DFT results

Y3GaO6 (Cmc21) by r2SCAN meta-GGA -> median photon energy of the optical transitions 9.692 eV